Computed values

crystal & system & functional & remark & result \\
\hline
zinc substituted for nickel at the (011) twin boundary in MnP-structured NiSi & one solute atom per 0.66 nm² & r²SCAN & not checked against measurements & segregation energy from a substitutional site in bulk NiSi (negative if bound) (most stable site) -0.59 eV \\
Si-site Al substitution at the coincidence interface joining Pnma NiSi(010) to two-layer graphene & substituting for Si 1.7 Å from the interface plane, one solute atom per 1.13 nm², matched at 4:21 surface cells, rotated by 12.6°, graphene strained by 2.4% and 1% & r2SCAN+rVV10 & not checked against measurements; an idealized interface, with no sites tried inside the graphene & segregation energy from a substitutional site in bulk NiSi (negative if bound) -0.13 eV \\